DFT results

GGA-PBEsol gives tetragonal Sc$_8$Co$_6$GaGe (scandium cobalt gallium germanide) (space group No. 139) an E$_{form}$ of -0.45 eV per atom.